HfO2 (space group Pca21), interstitial H next to interstitial H, charge 0, C1 symmetry, local vibrational mode: the 2nd highest of 4, a rattling of H2 mixed with its rotation, which is far from harmonic | DFT (r2SCAN) | proportion of the vibrational mode's kinetic energy carried by the other atom of the defect's H pair 0.81 | mode kinetic energy fraction on one of the two defect H atoms 0.15
4H-SiC, F at the C position complexed with Ga at the Si position (F_{C}–Ga_{Si}), 4H polytype, charge 0, Cs symmetry, local vibrational mode: the only one, mainly a stretch of Si-F, in a phonon gap | DFT (r2SCAN) | fraction of the mode's kinetic energy localized on the defect's F atom 0.43 | mode KE fraction on one Si (1.65 Å from defect F) 0.31 | angle between the c axis and the displacement of the defect F atom 13 degrees
monoclinic ZrO2 (space group P21/c), Nb on Zr's site next to interstitial H, charge -1, C1 symmetry, local vibrational mode: the highest of 3, mainly a stretch of Nb-H | DFT (r2SCAN) | fraction of the mode's kinetic energy localized on the defect's H atom 0.98
2H-AlN, Zn at the Al position complexed with the H interstitial (Zn_{Al}–H_{i}), charge 0, C3v symmetry, local vibrational mode: the only one, mainly a stretch of N-H | DFT (r2SCAN) | fraction of the mode's kinetic energy localized on the defect's H atom 0.95 | squared amplitude of the normalised mass-weighted eigenvector on one N atom at a distance of 1.01 Å from the defect H 0.05 | angle between the c axis and the displacement of the defect H atom 0 degrees